r2SCAN meta-GGA run on monoclinic Fe2PtPd2Ni2 (C2/m) finished: density of states within about 0.2 eV of the Fermi level = 0.748 states/eV per atom, spin polarisation near the Fermi level = -65.41 %, largest spin moment on one atom = 3.295 μB
r2SCAN meta-GGA run on tetragonal Mn2Pt10AsP (I4/mmm), (101)-layered antiferromagnetic order finished: density of states within about 0.4 eV of the Fermi level = 0.501 states/eV per atom, largest spin moment on one atom = 4.329 μB, energy relative to the ferromagnetic start = 68.88 meV per Mn atom
HSE06 hybrid DFT run on NbMoIr2Co4 (Amm2) finished: calculated band gap = 0.00 eV
DFT (PBEsol) run on orthorhombic ZrAgSn (Pnma) finished: energy of formation = -0.36 eV/atom
HSEsol+SOC run on monoclinic CoTi2Te4 (C2/m) finished: calculated band gap = 0.00 eV
HSE06+D3 run on monoclinic C2H3AgClN (P2_1/m), at 1.5 GPa finished: calculated band gap = 4.44 eV
PET-OMat-S (machine-learned potential) run on tetragonal In2AlSe4 (I-4), +1.5% biaxial strain parallel to (001) finished: energy relative to the unstrained cell = 1.192 meV/atom, mean in-plane stress, positive in tension = 0.392 GPa
MACE-MPA-0 (machine-learned potential) run on tetragonal Sc2Ni3MnGe4 (P-4m2) (remark: without LO-TO splitting) finished: top optical phonon = 298 cm-1